Computed values

r2SCAN predicts that interstitial H (charge +1) in amorphous 5:1:3 indium-gallium-zinc oxide (remark: not checked against measurements; a learned potential made the glass; with the core hole its sign may differ; some sites aren't minima in HSE06; some sites include a lasting rearrangement of the glass) has a scatter (1σ) of the initial-state O 1s binding-energy shift among 25 sites, each averaged over the non-hydroxyl O within 4 Å of the defect, relative to the same atoms without it of 0.07 eV. r2SCAN predicts that interstitial H (charge +1) in Ga₂O₃ in the amorphous phase (remark: not checked against measurements; a learned potential made the glass; with the core hole its sign may differ; some sites include a lasting rearrangement of the glass) has a scatter (1σ) of the initial-state O 1s binding-energy shift among 31 sites, each averaged over the non-hydroxyl O within 4 Å of the defect, relative to the same atoms without it of 0.07 eV.